We ran r²SCAN+rVV10 on BCuLi<sub>2</sub>N<sub>2</sub> (C2/m, monoclinic) and found that its volumetric mass density is 3.39 g/cm^3, its energy above the convex hull of competing phases is 179 meV atom⁻¹ and its cohesive energy is 4.51 eV atom⁻¹. When O<sub>6</sub>Ra<sub>2</sub>SbTl (Fm-3m, cubic) is calculated with r²SCAN, the volumetric mass density is 9.39 g/cm^3, the energy above the convex hull of competing phases is -50 meV atom⁻¹, the cohesive energy is 4.50 eV atom⁻¹ and the DOS at the Fermi level is 0.02 per eV per atom. When ScKRb2F6 (I4/m, #87) is calculated with r²SCAN, the volumetric mass density is 3.38 g/cm^3 and the energy above the convex hull of competing phases is -14 meV atom⁻¹. We ran r²SCAN+D3 on NSO3F3 (P1) and found that its volumetric mass density is 2.40 g/cm^3. When B2 FeRh (Pm-3m, cubic) is calculated with GGA-PBE, the volumetric mass density is 9.85 g/cm^3, the energy above the convex hull of competing phases is -25 meV atom⁻¹, the cohesive energy is 5.39 eV atom⁻¹ and the DOS at the Fermi level is 0.35 per eV per atom. When CsNiO<sub>2</sub> (C2/m, monoclinic) is calculated with r²SCAN+U, the volumetric mass density is 4.23 g/cm^3. When LaNaSr<sub>2</sub>Te<sub>4</sub> (P4/nmm, tetragonal) is calculated with r²SCAN, the volumetric mass density is 4.86 g/cm^3 and the cohesive energy is 4.02 eV atom⁻¹. We ran r²SCAN+rVV10 on Cl<sub>3</sub>KSr (R3c, rhombohedral) and found that its volumetric mass density is 2.38 g/cm^3, its energy above the convex hull of competing phases is 54 meV atom⁻¹ and its cohesive energy is 3.99 eV atom⁻¹. When AsCsMgSb (I4/mmm, tetragonal) is calculated with r²SCAN+rVV10, the volumetric mass density is 4.38 g/cm^3, the energy above the convex hull of competing phases is 100 meV atom⁻¹, the cohesive energy is 2.68 eV atom⁻¹ and the DOS at the Fermi level is 0.66 per eV per atom. We ran r²SCAN on Fe2Se5 (Cmm2) and found that its volumetric mass density is 4.28 g/cm^3, its cohesive energy is 3.30 eV atom⁻¹ and its DOS at the Fermi level is 0.04 per eV per atom. We ran GGA-PBE on CMgNi<sub>3</sub> (Pm-3m, cubic) and found that its volumetric mass density is 6.33 g/cm^3, its energy above the convex hull of competing phases is -3 meV atom⁻¹, its cohesive energy is 4.86 eV atom⁻¹ and its DOS at the Fermi level is 1.09 per eV per atom. We ran r²SCAN+rVV10 on Rb<sub>5</sub>Sb<sub>4</sub> (C2/m, monoclinic) and found that its volumetric mass density is 3.91 g/cm^3, its energy above the convex hull of competing phases is -4 meV atom⁻¹, its cohesive energy is 2.27 eV atom⁻¹ and its DOS at the Fermi level is 0.24 per eV per atom. When Co8N (P4/mmm) is calculated with r²SCAN, the volumetric mass density is 8.62 g/cm^3, the cohesive energy is 4.66 eV atom⁻¹ and the DOS at the Fermi level is 0.779 per eV per atom. We ran r²SCAN+U on diaspore-type FFeHO and found that its volumetric mass density is 3.85 g/cm^3 and its energy above the convex hull of competing phases is -14 meV atom⁻¹. As measured, LiMnO4P (lithiophilite, olivine type, Pnma) has a density of 3.44 g/cm³ (calculated from X-ray cell). We ran r²SCAN+U on LiMnO<sub>4</sub>P (Cmcm, orthorhombic) and found that its volumetric mass density is 3.56 g/cm^3 and its energy above the convex hull of competing phases is 17 meV atom⁻¹. When AlSn<sub>3</sub>Zr<sub>5</sub> (P6<sub>3</sub>/mcm, hexagonal) is calculated with r²SCAN, the volumetric mass density is 7.19 g/cm^3, the energy above the convex hull of competing phases is -23 meV atom⁻¹, the cohesive energy is 5.30 eV atom⁻¹ and the DOS at the Fermi level is 0.64 per eV per atom. In the lab, CrO3 (Ama2) shows a density of 2.8 g/cm³ and a cohesive energy of 1733.6 kJ/mol (298 K). When CrO<sub>3</sub> (R3m, rhombohedral) is calculated with GGA-PBE, the volumetric mass density is 2.27 g/cm^3, the energy above the convex hull of competing phases is 578 meV atom⁻¹ and the cohesive energy is 4.45 eV atom⁻¹. When FeCrTeO6 (P-421m) is calculated with r²SCAN+U, the volumetric mass density is 5.76 g/cm^3 and the energy above the convex hull of competing phases is 1 meV atom⁻¹. When CsInP2O7 (P312) is calculated with r²SCAN, the volumetric mass density is 4.27 g/cm^3, the energy above the convex hull of competing phases is 98 meV atom⁻¹ and the cohesive energy is 5.00 eV atom⁻¹. We ran r²SCAN on CaO<sub>9</sub>Ti<sub>4</sub> (I-4, tetragonal) and found that its volumetric mass density is 3.95 g/cm^3, its energy above the convex hull of competing phases is 108 meV atom⁻¹ and its cohesive energy is 6.58 eV atom⁻¹. We ran r²SCAN+D4 on B<sub>2</sub>ClH<sub>5</sub> (P2<sub>1</sub>/m, monoclinic) and found that its volumetric mass density is 1.11 g/cm^3 and its energy above the convex hull of competing phases is -2 meV atom⁻¹. We ran r²SCAN+rVV10 on NdTe<sub>3</sub> (Cmcm, orthorhombic) and found that its volumetric mass density is 6.95 g/cm^3, its energy above the convex hull of competing phases is -19 meV atom⁻¹ and its DOS at the Fermi level is 0.20 per eV per atom. We ran r²SCAN+rVV10 on CsGaGeO<sub>4</sub> (P6<sub>3</sub>, hexagonal) and found that its volumetric mass density is 4.68 g/cm^3, its energy above the convex hull of competing phases is 20 meV atom⁻¹ and its cohesive energy is 4.79 eV atom⁻¹. When LiScSi<sub>2</sub>Zn<sub>2</sub> (P-3m1, trigonal) is calculated with GGA-PBE, the volumetric mass density is 4.17 g/cm^3, the energy above the convex hull of competing phases is 22 meV atom⁻¹, the cohesive energy is 3.21 eV atom⁻¹ and the DOS at the Fermi level is 0.22 per eV per atom.